Computed values

HSE06 run on ordered Hf₀.₅Zr₀.₅O₂ [Pc], Si at the Hf position adjacent to N at the O position (Si_Hf–N_O), ordered alloy, ground-state structure in each charge state (remark: its two charges lie on unlike sites or axes; not checked against measurements) finished: transition level ε(2+/1−) measured from the VBM = 2.21 eV, pressure dependence of the (+2/-1) level above EV, d(ET − EV)/dP = 11 meV/GPa, pressure coefficient of EC − ε(+2/-1) = 0 meV/GPa
scalar-relativistic PBE0 run on isolated O⁰–Pt⁰ atom pair, lowest electronic state obtained, classical binary collision, repulsive part of the potential only, energy in the centre-of-mass frame (remark: not checked against measurements) finished: cross section for momentum transfer at an energy of 100 eV = 2.85 Å², cross section for momentum transfer at an energy of 300 eV = 1.79 Å², cross section for momentum transfer at an energy of 1000 eV = 0.955 Å², cross section for momentum transfer at an energy of 3000 eV = 0.466 Å²